compound  case  functional  remark  result
single chlorine atom adsorbed on a suspended InSe monolayer  -  HSE  -  favoured charge state q for E$_{F}$ in the middle of the gap 1 e; maximum stable defect charge q$_{max}$ 1 e; q$_{min}$ (stable charge states) -1 e
amorphous SiO$_{2}$ with 4.1×10¹⁴ OH/cm²  reaction O-[C5H15N2Si]* + Ru(EtCp)2 → O-Ru(EtCp)* + [C5H15N2Si]EtCp (Ru(EtCp)2 = bis(ethylcyclopentadienyl)ruthenium) at a full inhibitor layer of tris(dimethylamino)(methyl)silane (bound by SiMe(NMe2)3 + H* → SiC5H15N2* + C2H7N; 1.4 per nm²), less one molecule per cell,, slab cell with a surface area of 1.45 nm²  r2SCAN+rVV10  not checked against measurements; from a constrained structure, not a true saddle; one patch of a glass that a learned potential made; the slab has a lower form  transition-state level, with the zero of energy at the separated reactants 4.07 eV; E$_{TS}$ − E$_{IS}$, with the adsorbed state as initial state (IS) 5.23 eV